First-principles data

DFT (r2SCAN) run on Ta3AuAl2C [No. 227] finished: magnetization M = 0.00 μB per atom
DFT (r2SCAN) run on TbTiSi [P4/nmm] (remark: 4f moments left out) finished: magnetization M = 0.15 μB per atom
r2SCAN+rVV10 run on HgAl2F6 [No. 227] finished: magnetization M = 0.00 μB per atom
DFT (PBEsol) run on Ti2CN [No. 166] finished: magnetization M = 0.00 μB per atom
DFT (r2SCAN) run on NaZrTi4NbSi10As2 [Pmm2] finished: magnetization M = 0.00 μB per atom
r2SCAN+rVV10 run on Ag4TiSnS6 [P3] finished: magnetization M = 0.00 μB per atom
DFT (r2SCAN) run on Sr5Cu6O8 [Im-3m] finished: magnetization M = 0.00 μB per atom
DFT (r2SCAN) run on Pr2CuO4 (praseodymium cuprate) [No. 64] (remark: 4f moments left out) finished: magnetization M = 0.00 μB per atom
vdW-DF3-opt2 run on Si15AsSe16S16 [No. 1] finished: magnetization M = 0.00 μB per atom
DFT (r2SCAN) run on Hf3O3N2 [No. 63] finished: magnetization M = 0.00 μB per atom
DFT (r2SCAN) run on Cu6GaGe [No. 25] finished: magnetization M = 0.00 μB per atom
DFT (r2SCAN) run on Nd2O2S (neodymium oxysulfide) [No. 164] (remark: 4f moments left out) finished: magnetization M = 0.00 μB per atom
DFT (r2SCAN) run on HfGe [No. 63] finished: magnetization M = 0.00 μB per atom
DFT (r2SCAN) run on Fe5ZnB2 [I4/mcm] finished: magnetization M = 1.46 μB per atom
rev-vdW-DF2 run on SmBr2F [No. 160] (remark: 4f moments left out) finished: magnetization M = 0.00 μB per atom
r2SCANh run on Chevrel-phase MgMo3Se4 [No. 2] finished: magnetization M = 0.00 μB per atom
DFT (r2SCAN) run on NaGa7Hf2N10 [No. 156] finished: magnetization M = 0.00 μB per atom
DFT (r2SCAN) run on HgZn4Ga16Ge3As24 [No. 3] finished: magnetization M = 0.00 μB per atom
r2SCAN+rVV10 run on NaLaSe2 [No. 12] finished: magnetization M = 0.00 μB per atom
DFT (r2SCAN) run on LiSr3AlAs2Se2 [P2/m] finished: magnetization M = 0.00 μB per atom
DFT (r2SCAN) run on Rb2TiO3 (rubidium metatitanate) [No. 12] finished: magnetization M = 0.00 μB per atom
DFT (PBEsol) run on La3Zr4Ti2N9 [No. 12] finished: magnetization M = 0.00 μB per atom
DFT (r2SCAN) run on Ag3SiO4 [No. 161] finished: magnetization M = 0.11 μB per atom
r2SCANh run on Ga32As8P23N [No. 23] finished: magnetization M = 0.00 μB per atom
r2SCAN+U run on CoSc2O4 [P4122] (remark: the magnetic order is undecided) finished: magnetization M = 0.43 μB per atom
r2SCAN+rVV10 run on Cs2Co3Sb3 [No. 193] finished: magnetization M = 0.00 μB per atom
DFT (r2SCAN) run on CaGe3Se6 [No. 146] finished: magnetization M = 0.00 μB per atom
r2SCAN+rVV10 run on MgAl4As4Te [No. 36] finished: magnetization M = 0.00 μB per atom
DFT (r2SCAN) run on Ba2MgAl5Si2 [P-4m2] finished: magnetization M = 0.00 μB per atom
DFT (r2SCAN) run on Na3Ca2NbO6 [Fddd] finished: magnetization M = 0.00 μB per atom
DFT (r2SCAN) run on Nb2MnFeSi2 [No. 26] finished: magnetization M = 0.00 μB per atom
DFT (r2SCAN) run on NaSbTe3O12·H2O [P1] finished: magnetization M = 0.00 μB per atom